Simulation summary

- thortveitite-type indium disilicate, Ga atom occupying an In lattice site (Ga_In), 1 of 8 replaced: PET-OMat-S+D3(BJ) (machine-learned potential) substitution energy E_sub -0.11 eV